With r2SCAN, we obtain for YCu4Al8 (I4/mmm) a volume-normalized absorption cross section of a small nanosphere in water (400–700 nm) of 8.8 μm²/μm³ and a volume-normalized absorption cross section of a small nanosphere in water (700–1350 nm) of 3.4 μm²/μm³.
With r2SCAN, we obtain for Pt2IrRh (P4mm, no. 99) a ħω_p (intraband, unscreened) of 7.28 eV, an unscreened plasma energy (minimum over polarisation directions) of 6.42 eV, a Q_LSP (−ε′/ε″) at 633 nm of 0.98, a percentage of solar radiation absorbed by an opaque slab of 18 %, a luminous transmittance of a 10 nm thick film of 12 % and a hyperbolic bandwidth of 0.00 eV.
Calculations on GaZnSm (P6_3/mmc, no. 194) with r2SCAN yield a G-modulus of 59.2 GPa, a Young's modulus of elasticity of 141 GPa, a Poisson's ratio σ of 0.19, a crystal density of 7.49 g/cm^3, a bulk modulus (K) of 74.5 GPa and an elastic anisotropy (universal index) of 0.48.
Calculations on SnRh2La2 (P4/mbm, no. 127) with r2SCAN yield a DOS at EF with SOC of 0.57 per eV per atom.
With r2SCAN+rVV10, we obtain for Ca2KRbSb2 (P4mm, no. 99) an in-plane electron effective mass m*ab of 0.94 m₀ and an electron effective mass along [001] of 0.53 m₀.
With r2SCAN, we obtain for Sn3Ru2NiMg3 (P-62m, no. 189) a principal component of the electric field gradient at the magnesium site of 1.05 ×10²¹ V/m², an asymmetry parameter of the electric field gradient at Mg of 0.91, a Mg quadrupolar coupling constant CQ (absolute value) of 5.06 MHz, a highest Mg NQR frequency of 1.36 MHz, a principal component of the electric field gradient at the nickel site of 4.70 ×10²¹ V/m² and an asymmetry parameter of the electric field gradient at Ni of 0.00.
With r2SCAN+rVV10, we obtain for C11H21NO7 (P21) a N 2p PDOS per atom integrated over occupied states of 3.8 and a band center ε_2p − E_VBM of occupied N states of -5.13 eV.
With r2SCAN, we obtain for GaPt4Nb9 (I4/mcm, no. 140) a volume-normalized absorption cross section of a small nanosphere in water (400–700 nm) of 11 μm²/μm³ and a volume-normalized absorption cross section of a small nanosphere in water (700–1350 nm) of 3.5 μm²/μm³.
Calculations on HfUTe4 (P2/m, no. 10) with r2SCAN+rVV10 yield a magnitude of ms(U) with SOC of 2.04 μ_B.
Calculations on C12H11N3O (P2_1, no. 4) with r2SCAN+rVV10 shifted to the HSE06 gap yield a static refractive index n(0) of 1.98, an ion-clamped dielectric constant of 3.90, a refractive index at 589 nm of 2.18, a zero-frequency electronic birefringence Δn(0) of 0.706, an optical anisotropy Δn (589 nm) of 1.046 and an E_onset (direct absorption, α = 1/μm) of 3.01 eV.
With r2SCAN+rVV10 shifted to the HSE06 gap, we obtain for RuRb2Cl2F4 (C2/m, no. 12) a static refractive index n(0) of 1.70, an ion-clamped dielectric constant of 2.89, a refractive index at 589 nm of 1.76, a zero-frequency electronic birefringence Δn(0) of 0.207, an optical anisotropy Δn (589 nm) of 0.257 and an E_onset (direct absorption, α = 1/μm) of 2.24 eV.
With r2SCAN+SOC, we obtain for K2AgTaS4 (Fddd) a spin-splitting energy ΔE (VB) of 0.00 meV, a coefficient α of the SOC-induced valence-band spin splitting of 0.00 eV Å, a CB spin splitting of 0.00 meV and a conduction-band spin-splitting constant α of 0.00 eV Å.
Calculations on In4Rh4Y3 (Immm, no. 71) with r2SCAN yield a CIELAB lightness L* of 82, an a* (CIELAB colour) of -3, a CIELAB yellow-blue coordinate b* of 4 and a C* (CIELAB color) of 5.
Calculations on Cu3Ag (C2/m) with r2SCAN yield an imaginary part of the interband dielectric function at 3 eV of 6.2 and an imaginary part of the interband dielectric function at 5 eV of 4.8.
Calculations on orthorhombic barium iodide with r2SCAN+rVV10 yield an electron DOS mass mde of 0.56 m₀, a 300 K effective density of conduction-band states NC of 1.1e+19 cm⁻³, a splitting between the lowest and second-lowest conduction bands of 0.44 eV, an effective hole mass of 1.6 m₀, a DOS effective mass m*_DOS (holes) of 4.7 m₀ and a VB effective density of states at room temperature of 2.6e+20 cm⁻³.
Calculations on ZnY4SeS2 (P2/m, no. 10) with r2SCAN yield an Y 4d partial density of states at the Fermi level per eV per Y atom of 0.54, a Zn 3d partial density of states at the Fermi level per eV per Zn atom of 0.010, a Se 4p partial density of states at the Fermi level per eV per Se atom of 0.064 and a S 3p partial density of states at the Fermi level per eV per S atom of 0.075.